Q: What does optB88-vdW//rev-vdW-DF2 give for CH₃NC(CH₃)N* → CH₃NC(CH₂)N* + H* on the Al-terminated RuAl(100) surface (remark: not checked against measurements; the program warned about an electronic state)?
A: The surface reaction energy ΔE, each adsorbate in its own cell is -0.14 eV.

Q: What does ωB97X-D3(BJ) give for gaseous MoCl3(NEt2)⁺ (doublet, cation of: trichloro(diethylamido)molybdenum)?
A: The shortest Mo–Cl bond length (central atom to ligand) is 2.180 angstrom, the longest Mo(center)–Cl(ligand) distance is 2.199 angstrom, the Mo-N internuclear distance is 1.815 angstrom, the minimum Cl-Mo-Cl angle is 110 deg, the largest ∠Cl–Mo–Cl is 117 deg and the Cl-Mo-N bond angle (min.) is 103 deg.

Q: What does r2SCAN+rVV10//rev-vdW-DF2 give for the reaction Ru(EtCp)2* + H* → Ru(EtCp)* + EtCpH* on Ru(10-15) (EtCpH: 1-ethylcyclopentadiene) (remark: this method puts whole depositions too far uphill)?
A: The surface reaction energy ΔE, each adsorbate in its own cell is -2.05 eV.

Task: estimate the r2SCAN on r2SCAN+rVV10 geometries result for a surface Ga atom (bonded to 3 O, and to C of the adsorbate; 1.9 Å below the adsorbate-free surface's top heavy atom) beside intact adsorbed hexafluorobutadiene on bare amorphous InGaZnO4 (coverage 0.86 per nm²) (remark: one small patch, and a learned potential made the glass; a bond of the surface opens).
Answer: ground-state q_Bader(Ga) 1.66 e and final-state Bader charge of Ga, including the core-hole charge 1.99 e

Task: estimate the rev-vdW-DF2 result for H₂O₂ on a distorted clean cubic TaN(100) surface (coverage 0.65 per nm², reacted: split into 2 × OH (on Ta), 1 O-O bond opened) (remark: the same calculation in r2SCAN+rVV10 missed its lab check; the thin slab distorts; the surface is metastable, as it has a lower form; other products may be lower).
Answer: reactive adsorption energy relative to the gas-phase molecule (negative = exothermic) -6.63 eV

Q: What does ωB97M-V//ωB97X-D3(BJ) give for Br atom loss from gaseous GeOBr to form GeO (remark: not checked against measurements)?
A: The bond dissociation energy at 0 K is 0.78 eV.

Task: estimate the DFT-PBEsol result for HfO₂ in the polar orthorhombic phase (space group Pca2_1, No. 29) with uncompensated V_O on 3.12% of O sites (stress-free, Hf32O62 cell, uniform polarization reversal through the tetragonal structure) (remark: the same calculation in r2SCAN+rVV10 missed its lab check; real films switch at far lower fields).
Answer: intrinsic coercive field from max. dE/dP along the path, forward switching 17.9 MV/cm and intrinsic coercive field from max. dE/dP along the path, backward switching 17.9 MV/cm

Task: estimate the DFT-HSE06 result for Si-site Cu (Cu_Si) in GeSi₃ (space group P4̄m2, #115) (an ordered alloy, on the 2g site with 2 Si + 2 Ge neighbours at a mean 2.38 Å, with the pure elements as reservoirs) (remark: not checked against measurements).
Answer: defect formation energy at mid-gap 2.50 eV, most stable charge state with the Fermi level at midgap -1 e, ΔE_f(q = 0) with the Fermi energy at the VBM 2.50 eV, ΔE_f(q = -1) with the Fermi energy at the VBM 2.96 eV and ΔE_f(q = -2) with the Fermi energy at the VBM 3.79 eV